DFT results

Ni3AuCu2Sn2 (Amm2) was studied in DFT-r2SCAN, where its unit cell dimension a equals 4.289 Å, its lattice parameter b equals 5.630 Å, its c-axis length equals 9.366 Å, its volumetric mass density equals 10.83 g/cm^3 and its average distance from each atom to its closest neighbor equals 2.586 Å.
BeCdGe2P4 (I-4) was studied in HSEsol, where its calculated E_gap equals 1.7 eV.
C4H8N10O8 (P-1) (at 4.5 GPa) was studied in HSEsol, where its calculated E_gap equals 3.6 eV.
Au3Ag4 (Immm) was studied in SevenNet-l3i5 (machine-learned potential), where its bulk modulus B equals 111 GPa.
CoNi2InSb (P3m1) was studied in DFT-PBEsol, where its elastic stiffness coefficient c33 equals 248.3 GPa, its elastic stiffness coefficient c44 equals 56.63 GPa, its ν_VRH equals 0.330, its polycrystalline longitudinal sound velocity equals 4.936 km s⁻¹, its polycrystalline transverse sound velocity equals 2.487 km s⁻¹ and its θ_D from the mean sound velocity equals 336.1 K.
Within MACE-MPA-0 (machine-learned potential), gadolinium orthogallate (Pm-3m) is found to have a ΔE_f of -2.6 eV atom⁻¹.
Within DFT-r2SCAN, ordered CaNbSn0.5Ge0.5 (Cmcm) (+1% uniaxial strain along [010], other dimensions held) is found to have a D(E) averaged from about 0.4 eV below to about 0.4 eV above E_F of 0.609 states/eV per atom, a strain energy per atom of 0.684 meV per atom and an applied uniaxial stress (σ > 0 for tension) of 0.917 GPa.
WAl3 (I4/mmm) was studied in GW (G₀W₀@PBE), where its calculated E_gap equals 0.0 eV.
cobalt digermanide (P4_2/mnm) (+2% biaxial strain in the (001) plane) was studied in DFT-HSE06, where its D(E) averaged from about 0.2 eV below to about 0.2 eV above E_F equals 0.316 states/eV per atom, its strain energy per atom equals 7.391 meV per atom and its mean in-plane stress σ_∥ (positive = tensile) equals 3.805 GPa.
Nb5Mn (P4/mmm) was studied in PBEsol+DMFT, where its largest screened d-shell local moment in the paramagnetic phase equals 0.319 μB, its highest instantaneous on-site magnetic moment of the d electrons equals 2.002 μB and its m*/m_band equals 1.173.
Within DFT-PBEsol, Sc2RuPt (Fm-3m) is found to have a ΔE_f of -0.9 eV atom⁻¹.
fluorite-type SiO2 (Fm-3m) was studied in HSE12, where its calculated E_gap equals 4.1 eV. In the lab, SiO2 (phase not stated) shows a band gap of 9.0 eV (indirect).
Within DFT-HSE06, Ca2BO3F (R-3c) is found to have a mean atomic volume of 22 Å3/atom.
Na2BrI (Imma) was studied in HSE12 (remark: doubtful: it includes the strain energy of another functional's geometry), where its relative energy vs. R-3m ordering equals 5.423 meV per atom.
Within SevenNet-l3i5 (machine-learned potential), Ir3Zn4 (R-3m) is found to have a bulk modulus B of 181 GPa.
Within OFR2, In5GaAs2Sb4 (Pm) (+0.5% uniaxial strain along [010]) (remark: doubtful) is found to have a D(E) averaged from about 0.4 eV below to about 0.4 eV above E_F of 0.487 states/eV per atom.
Within DFT-PBEsol, HfCr2AlC2 (P6_3/mmc) is found to have a polycrystalline transverse sound velocity of 3.824 km s⁻¹ and a θ_D from the mean sound velocity of 556.8 K.
Sc4IrCu3 (P4/mmm) was studied in AM05, where its mean atomic volume equals 17 Å3/atom.
Ag5Zn3 (Cmmm) was studied in MACE-MPA-0 (machine-learned potential), where its mean atomic volume equals 17 Å3/atom.
V2CrSi6 (C222) (+2% biaxial strain in the (100) plane) was studied in DFT-r2SCAN, where its longest center-to-vertex distance in the Si coordination polyhedron equals 2.686 Å and its out-of-plane strain normal to (100) equals -0.696 %.
Ca2Cu2ZnO2S2 (I4/mmm) was studied in DFT-r2SCAN, where its electron band mass equals 0.26 m₀.
Pt5Ag (P4/mmm) (-0.8% biaxial strain in the (100) plane) was studied in DFT-r2SCAN, where its mean atomic volume equals 15 Å3/atom.
ordered ZnSe0.125Te0.875 (Pmm2) (+2.4% shear strain between [100] and [001]) was studied in DFT-HSE06, where its calculated E_gap equals 1.9 eV.
Ca3Sb2P (P-62m) was studied in MACE-MPA-0 (machine-learned potential), where its frequency of the lowest Γ-point optical mode (negative values denote imaginary frequencies) equals 57.05 cm-1.
Within DFT-HSE06, Fe3Co6Ni2Pd4 (P1) (remark: doubtful: it includes the strain energy of another functional's geometry) is found to have a ΔE_f of -0.1 eV atom⁻¹.
Within DFT-PBEsol, ZnCdMnNbO6 (P1) (spins alternating (001) planes) is found to have a max. atomic spin moment m_s of 3.205 μB and an energy relative to the FM-initialized state of -5.34 meV per Mn atom.
Mg6AgGa2 (P-62m) was studied in DFT (LDA) (remark: doubtful: it includes the strain energy of another functional's geometry), where its ΔE_f equals -0.2 eV atom⁻¹.
Within DFT-PBEsol, U2Ni3Al (P6_3/mmc) is found to have a mean atomic volume of 15 Å3/atom.
Within DFT-r2SCAN, Mg2NbN3 (C2/c) is found to have a mean distance between the niobium site and the 5 closest atoms of 2.043 Å.
Within MS-PBEl, Mg2CdY3Cu3 (Amm2) (-0.75% biaxial strain in the (001) plane) is found to have a D(E) averaged from about 0.2 eV below to about 0.2 eV above E_F of 0.769 states/eV per atom.
Pt2NiAgAl6 (P3m1) was studied in vdW-DF2, where its D(E) averaged from about 0.2 eV below to about 0.2 eV above E_F equals 0.195 states/eV per atom.
Sr2Rh2Ru (Immm) was studied in PET-OMat-S (machine-learned potential), where its mean atomic volume equals 23 Å3/atom.